{"compound": "trigonal Hf2 O1 Ti2", "space_group": "P-3m1", "method": "WC", "remark": "doubtful: it includes the strain energy of another functional's geometry", "E_form [eV atom⁻¹]": -0.98}
{"compound": "tetragonal B2 C1 Cu2 La1", "space_group": "I4/mmm", "method": "MS-PBEl", "E_form [eV atom⁻¹]": -0.22}